LDA predicts that Cu substituting for Fe (next to 6 Fe, 4 Ti and 4 Zr) in ZrTi2Fe3 [P4/mmm] (1 in 12) has an average DOS within approximately ±0.4 eV of the Fermi level of 0.668 states/eV per atom.
PBEsol predicts that orthorhombic MnGaAl [Amm2] has an average DOS within approximately ±0.4 eV of the Fermi level of 0.558 states/eV per atom, a spin polarization near the Fermi level of -0.36 %, a G_H of 76.44 GPa, an E_Hill of 187.1 GPa, a maximum atom-resolved spin moment of 1.396 Bohr magnetons and a Poisson's ratio (Hill) of 0.224.
PBEsol predicts that In6AsSb5 [P-1] has an average DOS within approximately ±0.4 eV of the Fermi level of 0.552 states/eV per atom.
GAM predicts that Hf3Ti3Ni4Zn2 [I4/mmm] has an average DOS within approximately ±0.4 eV of the Fermi level of 1.192 states/eV per atom.
rev-vdW-DF2 predicts that neutral Zr on the Sn site (ZrSn) in cubic Zr6RhSn [Pm-3] (32-atom supercell) has an average DOS within approximately ±0.4 eV of the Fermi level of 1.178 states/eV per atom.
vdW-DF-C09 gives a Ta-for-vanadium substitution (Ta_V) in 2H-VS2 [P63/mmc] (1 in every 8 substituted) an average DOS within approximately ±0.4 eV of the Fermi level of 0.622 states/eV per atom, a spin polarization near the Fermi level of -8.57 %, a net spin magnetization integrated over the cell of 4.25 Bohr magnetons and a maximum atom-resolved spin moment of 0.599 Bohr magnetons.
vdW-DF-C09 gives NiAs-type SnCu an average DOS within approximately ±0.4 eV of the Fermi level of 0.317 states/eV per atom.
SCAN gives trigonal Hf3Ir2CuAl3 [P31m] an average DOS within approximately ±0.4 eV of the Fermi level of 0.352 states/eV per atom.